Computed values

With r²SCAN, we obtain for PdPtSi [P-62m, #189] a shear modulus μ of 55 GPa and a Young's modulus of elasticity of 152 GPa.

With r²SCAN+U, we obtain for YNi2ScO7(010) [Imma, #74] (spin polarisation off) a surface formation energy of 2.1 J/m2.